Calculated properties

| crystal | case | method | remark | Ea(vacancy hop) − Ea(W self-hop), from barrier difference minus vacancy binding [eV] |
|---|---|---|---|---|
| B_W substitutional defect in amorphous WN | mean across local environments, one per site | r2SCAN | not checked against measurements; a learned potential made the glass; some hops differ from the host atom's; only 2 sites gave a value; sites were chosen for an easy hop of the host's atom | -0.16 |
| Ir_W substitutional defect in amorphous Ni55W45 | mean across local environments, one per site | PBEsol on r2SCAN geometries | the same calculation in r2SCAN missed its lab check; a learned potential made the glass; only 1 site gave a value; sites were chosen for an easy hop of the host's atom | -0.23 |
| Pt_W substitutional defect in amorphous W2N | mean across local environments, one per site | RPBE on r2SCAN geometries | not checked against measurements; a learned potential made the glass; some hops end in hardly any well; some hops differ from the host atom's; sites were chosen for an easy hop of the host's atom | -0.61 |
| Si_W substitutional defect in amorphous W2N | mean across local environments, one per site | r2SCAN | not checked against measurements; a learned potential made the glass; some hops end in hardly any well; some hops differ from the host atom's; sites were chosen for an easy hop of the host's atom | -0.41 |
| Rh on W's site in amorphous WN | mean over sites | RPBE on r2SCAN geometries | not checked against measurements; a learned potential made the glass; some hops end in hardly any well; some hops differ from the host atom's; sites were chosen for an easy hop of the host's atom | -0.18 |
| Au_W substitutional defect in amorphous WN | mean across local environments, one per site | r2SCAN | not checked against measurements; a learned potential made the glass; some hops differ from the host atom's; only 1 site gave a value; sites were chosen for an easy hop of the host's atom | -0.83 |